With DD-RSH-CAM, we obtain for substitutional Na on the Zn site (NaZn) in zinc telluride (remark: this charge state isn't settled) a d_NN(Na–Te) at q = 0 of 2.79 angstrom, an off-centre displacement of the Na atom at charge 0 of 0.22 angstrom, a d_NN(Na–Te) at q = -1 of 2.76 angstrom and an off-centre displacement of the Na atom at charge -1 of 0.05 angstrom.
Calculations on H₂ on F-precovered Mo(110) (7.1 F/nm²) (cell cross-section 1.12 nm^2) with rev-vdW-DF2 (remark: this method missed its lab check on clean surfaces; the layer rearranges into a higher form than its reference, and a lower one may exist; it may split as it lands) yield a ΔΔE_ads vs. clean surface (positive = weaker binding) of 0.30 eV.
With DFT (r2SCAN), we obtain for an O atom (bonded to 1 Ga and 2 Zn; to 2 Ga and 2 Zn without the defect; 3.05 Å from the defect) at an O vacancy holding one H (charge -1; as H on metal; the missing O was bonded to 2 In and 2 Zn; nearest metals Zn at 1.5 Å, Zn at 2.1 Å, In at 2.5 Å, In at 2.5 Å and In at 2.9 Å) in amorphous phase of In-Ga-Zn-O with 2:1:1 cation stoichiometry (remark: such values missed their lab check; a learned potential made the glass; it may ionize in a larger cell; metals trap two of the electrons, and in HSE06 such forms are almost never as stable as charge +1; includes a lasting rearrangement of the glass) a ¹⁷O quadrupole coupling constant (C_Q) of 2.72 MHz and a quadrupolar asymmetry of 0.56.
With r2SCAN+rVV10//rev-vdW-DF2, we obtain for an adlayer of N(CH₃)₂ on the Si-terminated (111) surface of NiSi₂ (cell cross-section 1.15 nm^2) (remark: not checked against measurements) a mean formation energy per adsorbate at 6.1 per nm², referenced to CH₄(g), NH₃(g) and H₂(g) of 1.83 eV.
Calculations on the etch step *In + *OH + HF(g) + H2O(g) → *In-F + H2O(g) + H2O(g) (HF turning OH into H2O, with H2O as the proton's relay, with its F going to In) on OH-terminated a-InGaZnO₄, 6.9 OH/nm² (1.16 nm^2 surface supercell) with HSE06-D3(BJ)//r2SCAN+rVV10 (remark: not checked against measurements; a barrierless path may exist; a higher saddle may lie on the way; one patch of a glass that a learned potential made; the saddle covers only a later part of the step; the surface is metastable, as it has a lower form) yield a barrier height measured from the adsorbed state of 0.21 eV, a transition-state energy relative to the separated reactants of -1.50 eV and an overall barrier height with desorption, max(E_j − E_i) for state j after state i of 1.26 eV.
With r2SCAN+rVV10, we obtain for the reaction O-H* + MoO2Cl2 → O-MoOCl2(OH)* on H/O/TiN(111) with a full O layer on the next-layer N sites and an H:O ratio of 1:3, H sitting on O (simulation cell cross-section 0.93 nm²) a product-state length of the newly formed H–O bond of 0.99 angstrom and a product-state length of the newly formed Mo–O bond of 2.43 angstrom.
Calculations on the gas-phase reaction MoO2Cl2(PH3) → MoO2Cl2 + PH3 with r2SCAN-D4//PBE0-D3(BJ) (remark: this method missed its lab check) yield a DH_298 (bond dissociation enthalpy) of 19.2 kJ mol⁻¹.
Calculations on the gas-phase ion-pair formation e⁻ + NiCl2(py) → NiCl2⁻ + pyridine⁺ + e⁻ (py: pyridine) with B2GP-PLYP-D3(BJ)//ωB97X-D3(BJ) (remark: not checked against measurements) yield a thermochemical onset at 0 K of 7.19 eV.
With r2SCAN+rVV10, we obtain for the reaction SiF4(g) → SiF3* + F* (dissociative adsorption; SiF3 goes to the C atom and F to the Si atom) at an atom of a step's edge and a top atom bonded to it (bare C and bare Si) on stepped 4H-SiC(0001) surface with bilayer steps, H-terminated except at the reaction site (periodic surface cell, 2.62 nm²) a bond distance of the new Si-C bond in the product state of 1.87 angstrom and a bond distance of the new F-Si bond in the product state of 1.61 angstrom.
Calculations on SiH₃CH₃(ads) on W(110) with r2SCAN+rVV10//rev-vdW-DF2 (remark: the same calculation in rev-vdW-DF2 missed its lab check on binding energies) yield an adsorption Gibbs free energy ΔG_ads(T, p) at T = 200 °C and p = 10 Pa, harmonic approximation of -2.15 eV, an adsorption Gibbs free energy ΔG_ads(T, p) at T = 300 °C and p = 10 Pa, harmonic approximation of -1.89 eV and an adsorption Gibbs free energy ΔG_ads(T, p) at T = 400 °C and p = 10 Pa, harmonic approximation of -1.65 eV.
With r2SCAN+rVV10, we obtain for the etch step (*Ge)(*GeH)2GeH + HF(g) + H2O(g) → (*Ge)(*GeH)2GeF + H2(g) + H2O(g) (HF replacing H, with H2O as the proton's relay) on Ge(110), with one H on each top Ge atom (1.36 nm² cell) (remark: not checked against measurements) an energy of co-adsorption of both molecules prior to reaction (exothermic negative) of -0.69 eV, a ΔE_rxn with reactants and products at infinite separation of -0.42 eV, a final-state energy relative to the separated reactants (products still adsorbed) of -0.79 eV and a desorption energy E_des of both gas-phase products of 0.37 eV.
With DFT (PBEsol), we obtain for the band of the bend of SiH bonded to three Si (mixed with the bend of H bonded to Ge and Si; 2 modes per cell) at the reacting site after the step GeH3* → GeH* + H2(g) (at two bonded surface atoms (Si-GeH3 and Si-H)) on otherwise H-terminated Si(110) (supercell cross-section 1.3 nm²) (remark: not checked against measurements; the product may have lower forms) an absolute IR intensity A per cell (E-field perpendicular to the surface) of 1.1 km/mol.
Calculations on CHCHCCO(ads) on Ru(101̄5) with rev-vdW-DF2 (remark: this method missed its lab check) yield a formation energy taking CH₄(g), H₂O(g) and H₂(g) as reference states of 3.67 eV.
Calculations on substitutional Al on the Ti site (AlTi) in tetragonal lead(II) titanate with DD-RSH-CAM (remark: this method missed its lab check) yield a (0/-1) CTL above the VBM of 0.39 eV and a (0/-1) CTL below the CBM of 3.49 eV.
With ωB97M-V//r2SCAN+rVV10, we obtain for the ligand transfer F* + AlCl(CH3)2 → Cl* + AlF(CH3)2, which hands Cl to a top Al atom (originally bonded to 3 O and 3 F) on F-terminated α-Al₂O₃(0001) (15.3 F/nm²) (1.37 nm^2 surface supercell) (remark: r2SCAN+rVV10 missed its lab check on barriers; a surface atom is also pulled from its site; the product has a lower form) an overall barrier height with desorption, max(E_j − E_i) for state j after state i of 2.96 eV.
Calculations on the dissociation of adsorbed Ti(CH₃)Cl into adsorbed TiCl and CH₃ on the Al-terminated Al₃Ti(110) surface with RPBE//rev-vdW-DF2 (remark: this method puts whole depositions too far uphill) yield a surface reaction energy ΔE, each adsorbate in its own cell of 0.20 eV.